Simulation summary

[r2SCAN+rVV10] bare, unpassivated (001) surface of the monoclinic polymorph of HfO2, Cl atom (bonded to Al, and to Hf of the surface) of intact adsorbed AlMe2Cl, coverage 0.95 × 10¹⁴ cm⁻² (remark: the surface is metastable, as it has a lower form; a bond of the surface opens): bond distance R(Cl–Al) = 2.43 Å, d(Cl–Hf_surf) = 2.46 Å, height relative to the topmost heavy atom of the surface before adsorption = 1.3 Å
[r2SCAN+rVV10] clean TiN(100) slab, Cl atom (in CH3AlCl; bonded to Al, and to Ti of the surface) of the adsorbed product of the step AlMe2Cl → AlMeCl* + Me*, coverage 0.86 × 10¹⁴ cm⁻² (remark: the program warned about the relaxation's electronic state; the product may have lower forms): bond distance R(Cl–Al) = 2.23 Å, d(Cl–Ti_surf) = 2.66 Å, height relative to the topmost heavy atom of the surface before adsorption = 2.6 Å